Simulation summary

Task: estimate the r2SCAN+rVV10 result for one H2O molecule in amorphous phase of HfSiO$_4$ (lowest-energy interstitial site of one cell, centre 2.01 Å from the nearest pristine host atom, shortest contact with the host H···O 1.41 Å, static configuration) (remark: a learned potential made the glass; bonds of the glass change; for the intact gas, which may also react with the glass).
Answer: harmonic wavenumber of the guest with the glass held still (highest mode) 3380 cm-1, harmonic wavenumber of the guest with the glass held still (2nd highest mode) 2360 cm-1, harmonic wavenumber of the guest with the glass held still (3rd highest mode) 1520 cm-1, harmonic wavenumber of the guest with the glass held still (4th highest mode) 1090 cm-1, harmonic wavenumber of the guest with the glass held still (5th highest mode) 850 cm-1 and harmonic wavenumber of the guest with the glass held still (6th highest mode) 730 cm-1

Q: What does r2SCAN+rVV10 give for one He atom in a-SiOCN containing 11 at.% H (Si$_{40}$O$_{40}$N$_{18}$C$_{10}$H$_{14}$ cell) (migration saddle point at a single cell's bottleneck, within a ring of 9 Si, 6 N and 3 O, nearest atom of the unperturbed glass 1.66 Å from the center, He–H the shortest contact at 1.85 Å) (remark: the glass is a bond-switching model)?
A: The harmonic wavenumber of the guest with the glass held still (highest mode) is 410 cm-1 and the harmonic wavenumber of the guest with the glass held still (2nd highest mode) is 250 cm-1.

Q: What does r2SCAN+rVV10 give for one HCl molecule in Si$_{28}$B$_6$P$_4$O$_{75}$ model of BPSG with three B and two P for every 14 Si (TS geometry, bottleneck site of one supercell, within a ring formed by 7 Si, 2 B and 9 O atoms, centred 2.1 Å from the closest atom of the undistorted network, shortest contact H···O = 1.95 Å) (remark: the glass is a bond-switching model; for the intact gas, which may also react with the glass; the top is approximate, as no saddle converged)?
A: The harmonic wavenumber of the guest with the glass held still (highest mode) is 2770 cm-1, the harmonic wavenumber of the guest with the glass held still (2nd highest mode) is 510 cm-1, the harmonic wavenumber of the guest with the glass held still (3rd highest mode) is 280 cm-1, the harmonic wavenumber of the guest with the glass held still (4th highest mode) is 220 cm-1 and the harmonic wavenumber of the guest with the glass held still (5th highest mode) is 150 cm-1.

Q: What does r2SCAN+rVV10 give for one H2O molecule in amorphous phase of Al$_2$SiO$_5$ (TS geometry, bottleneck site of one supercell, within a ring formed by 6 Al, 3 Si and 9 O atoms, centred 1.45 Å from the closest atom of the undistorted network, shortest contact H···O = 1.65 Å) (remark: a learned potential made the glass; bonds of the glass change; for the intact gas, which may also react with the glass; one of the path's saddles is unconfirmed, so the barrier may be too low; a lower path may be missing)?
A: The harmonic wavenumber of the guest with the glass held still (7th highest mode) is 550 cm-1 and the harmonic wavenumber of the guest with the glass held still (8th highest mode) is 300 cm-1.

Task: estimate the r2SCAN+rVV10 result for one Kr atom in amorphous phase of Si$_2$N$_2$O (lowest-energy interstitial site of one cell, centre 2.68 Å from the nearest pristine host atom, shortest contact with the host Kr···N 2.81 Å, static configuration) (remark: a learned potential made the glass; bonds of the glass change; counted from a lower form of the glass).
Answer: harmonic wavenumber of the guest with the glass held still (highest mode) 140 cm-1, harmonic wavenumber of the guest with the glass held still (2nd highest mode) 110 cm-1 and harmonic wavenumber of the guest with the glass held still (3rd highest mode) 70 cm-1

Task: estimate the r2SCAN+rVV10 result for one CH4 molecule in amorphous silicon oxycarbide with 9% C and no H (modelled as Si42C10O64) (at one cell's lowest site, centred 3.34 Å from the nearest atom of the undisturbed glass, closest contact H to O 2.77 Å, at rest) (remark: the glass is a bond-switching model).
Answer: harmonic wavenumber of the guest with the glass held still (highest mode) 3120 cm-1, harmonic wavenumber of the guest with the glass held still (2nd highest mode) 3120 cm-1, harmonic wavenumber of the guest with the glass held still (3rd highest mode) 3120 cm-1, harmonic wavenumber of the guest with the glass held still (4th highest mode) 3000 cm-1, harmonic wavenumber of the guest with the glass held still (5th highest mode) 1540 cm-1 and harmonic wavenumber of the guest with the glass held still (6th highest mode) 1540 cm-1

Task: estimate the r2SCAN+rVV10 result for one CO2 molecule in Si$_{27}$C$_{18}$O$_{45}$H$_{54}$ model of porous organosilicate glass (SiCOH) with two methyls for every three silicon atoms (lowest-energy interstitial site of one cell, centre 2.64 Å from the nearest pristine host atom, shortest contact with the host O···H 2.58 Å, static configuration) (remark: the glass is a bond-switching model).
Answer: harmonic wavenumber of the guest with the glass held still (highest mode) 2410 cm-1, harmonic wavenumber of the guest with the glass held still (2nd highest mode) 1350 cm-1, harmonic wavenumber of the guest with the glass held still (3rd highest mode) 640 cm-1, harmonic wavenumber of the guest with the glass held still (4th highest mode) 630 cm-1, harmonic wavenumber of the guest with the glass held still (5th highest mode) 100 cm-1 and harmonic wavenumber of the guest with the glass held still (6th highest mode) 80 cm-1

Q: What does r2SCAN+rVV10 give for one CO2 molecule in amorphous carbon hydrogenated to 36 at.% H (model composition C$_{96}$H$_{54}$) (transition state at the bottleneck of one cell, ring of 24 C atoms, centered 2.03 Å from the nearest atom of the unperturbed glass, shortest contact O–H 1.91 Å) (remark: the glass is a bond-switching model; for the intact gas, which may also react with the glass)?
A: The harmonic wavenumber of the guest with the glass held still (highest mode) is 2410 cm-1, the harmonic wavenumber of the guest with the glass held still (2nd highest mode) is 1350 cm-1, the harmonic wavenumber of the guest with the glass held still (3rd highest mode) is 610 cm-1, the harmonic wavenumber of the guest with the glass held still (4th highest mode) is 530 cm-1, the harmonic wavenumber of the guest with the glass held still (5th highest mode) is 350 cm-1 and the harmonic wavenumber of the guest with the glass held still (6th highest mode) is 200 cm-1.

Q: What does r2SCAN+rVV10 give for one CO molecule in amorphous SiO$_2$ (densified) (transition-state structure in the ring of 9 Si and 9 O forming one cell's limiting constriction, whose centre lies 2.12 Å from the nearest atom of the undistorted network, shortest contact 2.38 Å from guest C to host O) (remark: the glass is a bond-switching model)?
A: The harmonic wavenumber of the guest with the glass held still (highest mode) is 2150 cm-1, the harmonic wavenumber of the guest with the glass held still (2nd highest mode) is 420 cm-1, the harmonic wavenumber of the guest with the glass held still (3rd highest mode) is 290 cm-1, the harmonic wavenumber of the guest with the glass held still (4th highest mode) is 270 cm-1 and the harmonic wavenumber of the guest with the glass held still (5th highest mode) is 250 cm-1.

Task: estimate the r2SCAN+rVV10 result for one Cl2 molecule in amorphous Si$_{36}$N$_{22}$C$_{28}$H$_{54}$ (SiCN:H, [H] = 39 at.%) (lowest-energy interstitial site of one cell, centre 2.8 Å from the nearest pristine host atom, shortest contact with the host Cl···N 2.21 Å, static configuration) (remark: the glass is a bond-switching model; for the intact gas, which may also react with the glass; the gas is partly an ion, which semilocal DFT favours).
Answer: harmonic wavenumber of the guest with the glass held still (highest mode) 300 cm-1, harmonic wavenumber of the guest with the glass held still (2nd highest mode) 190 cm-1, harmonic wavenumber of the guest with the glass held still (3rd highest mode) 180 cm-1, harmonic wavenumber of the guest with the glass held still (4th highest mode) 130 cm-1, harmonic wavenumber of the guest with the glass held still (5th highest mode) 70 cm-1 and harmonic wavenumber of the guest with the glass held still (6th highest mode) 40 cm-1

Q: What does r2SCAN+rVV10 give for one Ar atom in amorphous Si$_{46}$N$_{32}$C$_{26}$H$_{28}$ (SiCN:H, [H] = 21 at.%) (lowest-energy interstitial site of one cell, centre 2.52 Å from the nearest pristine host atom, shortest contact with the host Ar···H 2.58 Å, static configuration) (remark: the glass is a bond-switching model)?
A: The harmonic wavenumber of the guest with the glass held still (highest mode) is 110 cm-1, the harmonic wavenumber of the guest with the glass held still (2nd highest mode) is 80 cm-1 and the harmonic wavenumber of the guest with the glass held still (3rd highest mode) is 50 cm-1.

Q: What does r2SCAN+rVV10 give for one CH4 molecule in amorphous SiO$_2$ with one OH group per six Si atoms (Si$_{36}$O$_{75}$H$_6$ model) (lowest-energy interstitial site of one cell, centre 3 Å from the nearest pristine host atom, shortest contact with the host H···O 2.53 Å, static configuration) (remark: the glass is a bond-switching model)?
A: The harmonic wavenumber of the guest with the glass held still (highest mode) is 3180 cm-1, the harmonic wavenumber of the guest with the glass held still (2nd highest mode) is 3150 cm-1, the harmonic wavenumber of the guest with the glass held still (3rd highest mode) is 3110 cm-1, the harmonic wavenumber of the guest with the glass held still (4th highest mode) is 3010 cm-1, the harmonic wavenumber of the guest with the glass held still (5th highest mode) is 1560 cm-1 and the harmonic wavenumber of the guest with the glass held still (6th highest mode) is 1540 cm-1.

Q: What does r2SCAN+rVV10 give for one H2 molecule in hydrogenated amorphous silicon carbide (a-SiC:H, 42 at.% H, Si$_{40}$C$_{44}$H$_{60}$ cell) (at rest in the deepest energy well of a single cell, centered 2.15 Å from the closest atom of the undisturbed matrix, with a closest H–H contact of 2.08 Å) (remark: the glass is a bond-switching model)?
A: The harmonic wavenumber of the guest with the glass held still (highest mode) is 4340 cm-1, the harmonic wavenumber of the guest with the glass held still (2nd highest mode) is 420 cm-1, the harmonic wavenumber of the guest with the glass held still (3rd highest mode) is 370 cm-1, the harmonic wavenumber of the guest with the glass held still (4th highest mode) is 320 cm-1, the harmonic wavenumber of the guest with the glass held still (5th highest mode) is 210 cm-1 and the harmonic wavenumber of the guest with the glass held still (6th highest mode) is 190 cm-1.

Task: estimate the r2SCAN+rVV10 result for one H2O molecule in amorphous Si$_{40}$O$_{70}$ (SiOₓ, x = 1.75) (lowest-energy interstitial site of one cell, centre 2.82 Å from the nearest pristine host atom, shortest contact with the host H···O 2.11 Å, static configuration) (remark: the glass is a bond-switching model).
Answer: harmonic wavenumber of the guest with the glass held still (7th highest mode) 160 cm-1, harmonic wavenumber of the guest with the glass held still (8th highest mode) 130 cm-1 and harmonic wavenumber of the guest with the glass held still (9th highest mode) 80 cm-1

Q: What does r2SCAN+rVV10 give for one Ar atom in amorphous phase of Nb$_2$O$_5$ (lowest-energy interstitial site of one cell, centre 2.61 Å from the nearest pristine host atom, shortest contact with the host Ar···O 2.77 Å, static configuration) (remark: a learned potential made the glass)?
A: The harmonic wavenumber of the guest with the glass held still (highest mode) is 170 cm-1, the harmonic wavenumber of the guest with the glass held still (2nd highest mode) is 130 cm-1 and the harmonic wavenumber of the guest with the glass held still (3rd highest mode) is 110 cm-1.

Q: What does r2SCAN+rVV10 give for one Xe atom in Si$_{44}$N$_{62}$H$_{26}$ model of a-SiN:H with 20% hydrogen content (TS, bottleneck of a single cell, ring of 7 Si + 7 N, center 1.38 Å from nearest unperturbed host atom, min. contact Xe–H 2.28 Å) (remark: the glass is a bond-switching model; bonds of the glass change)?
A: The harmonic wavenumber of the guest with the glass held still (highest mode) is 210 cm-1 and the harmonic wavenumber of the guest with the glass held still (2nd highest mode) is 140 cm-1.

Task: estimate the r2SCAN+rVV10 result for one NH3 molecule in sp²-bonded amorphous phase of BN (at one cell's bottleneck, in a ring of 7 B and 7 N atoms, centred 1.29 Å from the nearest atom of the undisturbed glass, closest contact N to B 1.45 Å, at the transition state) (remark: the glass is a bond-switching model; bonds of the glass change; for the intact gas, which may also react with the glass; a lower path may be missing).
Answer: harmonic wavenumber of the guest with the glass held still (7th highest mode) 1050 cm-1, harmonic wavenumber of the guest with the glass held still (8th highest mode) 920 cm-1, harmonic wavenumber of the guest with the glass held still (9th highest mode) 840 cm-1, harmonic wavenumber of the guest with the glass held still (10th highest mode) 490 cm-1 and harmonic wavenumber of the guest with the glass held still (11th highest mode) 340 cm-1

Task: estimate the r2SCAN+rVV10 result for one NH3 molecule in fluorosilicate glass (SiOF) with 7% F (modelled as Si36F8O68) (at one cell's bottleneck, in a ring of 8 Si and 8 O atoms, centred 2.28 Å from the nearest atom of the undisturbed glass, closest contact H to O 2.07 Å, at the transition state) (remark: the glass is a bond-switching model).
Answer: harmonic wavenumber of the guest with the glass held still (highest mode) 3600 cm-1, harmonic wavenumber of the guest with the glass held still (2nd highest mode) 3550 cm-1, harmonic wavenumber of the guest with the glass held still (3rd highest mode) 3450 cm-1, harmonic wavenumber of the guest with the glass held still (4th highest mode) 1650 cm-1, harmonic wavenumber of the guest with the glass held still (5th highest mode) 1630 cm-1 and harmonic wavenumber of the guest with the glass held still (6th highest mode) 1150 cm-1

Task: estimate the r2SCAN+rVV10 result for one H2 molecule in amorphous phase of Ta$_2$O$_5$ (transition-state structure in the ring of 5 Ta and 5 O forming one cell's limiting constriction, whose centre lies 1.69 Å from the nearest atom of the undistorted network, shortest contact 1.92 Å from guest H to host O) (remark: a learned potential made the glass).
Answer: harmonic wavenumber of the guest with the glass held still (highest mode) 4330 cm-1, harmonic wavenumber of the guest with the glass held still (2nd highest mode) 990 cm-1, harmonic wavenumber of the guest with the glass held still (3rd highest mode) 880 cm-1, harmonic wavenumber of the guest with the glass held still (4th highest mode) 790 cm-1 and harmonic wavenumber of the guest with the glass held still (5th highest mode) 440 cm-1

Q: What does r2SCAN+rVV10 give for one H2O molecule in amorphous phase of Si$_4$O$_5$N$_2$ (at one cell's bottleneck, in a ring of 9 Si, 2 N and 7 O atoms, centred 2.12 Å from the nearest atom of the undisturbed glass, closest contact O to Si 2.03 Å, at the transition state) (remark: a learned potential made the glass; for the intact gas, which may also react with the glass; a lower path may be missing; the top is approximate, as no saddle converged)?
A: The harmonic wavenumber of the guest with the glass held still (highest mode) is 3830 cm-1, the harmonic wavenumber of the guest with the glass held still (2nd highest mode) is 3710 cm-1, the harmonic wavenumber of the guest with the glass held still (3rd highest mode) is 1530 cm-1, the harmonic wavenumber of the guest with the glass held still (4th highest mode) is 700 cm-1, the harmonic wavenumber of the guest with the glass held still (5th highest mode) is 470 cm-1 and the harmonic wavenumber of the guest with the glass held still (6th highest mode) is 420 cm-1.

Task: estimate the r2SCAN+rVV10 result for one triplet O2 molecule in phosphosilicate glass (PSG) with P:Si = 1:8 (Si$_{32}$P$_4$O$_{74}$ model) (at rest in the deepest energy well of a single cell, centered 3.09 Å from the closest atom of the undisturbed matrix, with a closest O–O contact of 3.09 Å) (remark: the glass is a bond-switching model; the search can miss sites where the gas takes an electron or reacts).
Answer: harmonic wavenumber of the guest with the glass held still (highest mode) 1630 cm-1, harmonic wavenumber of the guest with the glass held still (2nd highest mode) 80 cm-1, harmonic wavenumber of the guest with the glass held still (3rd highest mode) 80 cm-1, harmonic wavenumber of the guest with the glass held still (4th highest mode) 70 cm-1, harmonic wavenumber of the guest with the glass held still (5th highest mode) 70 cm-1 and harmonic wavenumber of the guest with the glass held still (6th highest mode) 40 cm-1

Q: What does r2SCAN+rVV10 give for one HF molecule in amorphous organosilica (SiCOH) with a quarter of its siloxane linkages replaced by Si-CH$_2$-Si (represented by Si$_{32}$C$_{16}$O$_{48}$H$_{32}$) (lowest-energy interstitial site of one cell, centre 2.03 Å from the nearest pristine host atom, shortest contact with the host H···O 1.55 Å, static configuration) (remark: the glass is a bond-switching model)?
A: The harmonic wavenumber of the guest with the glass held still (highest mode) is 3260 cm-1, the harmonic wavenumber of the guest with the glass held still (2nd highest mode) is 890 cm-1, the harmonic wavenumber of the guest with the glass held still (3rd highest mode) is 760 cm-1, the harmonic wavenumber of the guest with the glass held still (4th highest mode) is 250 cm-1, the harmonic wavenumber of the guest with the glass held still (5th highest mode) is 60 cm-1 and the harmonic wavenumber of the guest with the glass held still (6th highest mode) is 50 cm-1.

Q: What does r2SCAN+rVV10 give for one H2O molecule in amorphous phase of AlN (lowest-energy interstitial site of one cell, centre 2.15 Å from the nearest pristine host atom, shortest contact with the host H···N 1.44 Å, static configuration) (remark: a learned potential made the glass; for the intact gas, which may also react with the glass)?
A: The harmonic wavenumber of the guest with the glass held still (7th highest mode) is 520 cm-1, the harmonic wavenumber of the guest with the glass held still (8th highest mode) is 420 cm-1 and the harmonic wavenumber of the guest with the glass held still (9th highest mode) is 250 cm-1.

Q: What does r2SCAN+rVV10 give for one H2O molecule in amorphous Si$_{44}$O$_{66}$ (SiOₓ, x = 1.5) (lowest-energy interstitial site of one cell, centre 2.61 Å from the nearest pristine host atom, shortest contact with the host H···O 1.98 Å, static configuration) (remark: the glass is a bond-switching model)?
A: The harmonic wavenumber of the guest with the glass held still (highest mode) is 3760 cm-1, the harmonic wavenumber of the guest with the glass held still (2nd highest mode) is 3680 cm-1, the harmonic wavenumber of the guest with the glass held still (3rd highest mode) is 1620 cm-1, the harmonic wavenumber of the guest with the glass held still (4th highest mode) is 580 cm-1, the harmonic wavenumber of the guest with the glass held still (5th highest mode) is 520 cm-1 and the harmonic wavenumber of the guest with the glass held still (6th highest mode) is 340 cm-1.